With r²SCAN, we obtain for N on O's site next to N on O's site in monoclinic HfO2 [P21/c] (in its lowest form at each charge) (remark: not checked against measurements) an Ω_rel for q = +4 with EF at the valence-band maximum of 6.9 Å³, a relaxation volume (charge state +4, electron reservoir at the CBM) of 10.4 Å³, a dΔE_f/dε for (001) in-plane biaxial strain (positive in tension), q = +4, εF = 0 at the VBM of -86 meV/% and a strain coefficient of the formation energy for uniaxial stress along [100], tension positive, charge state q = +4, EF = VBM of 62 meV/%.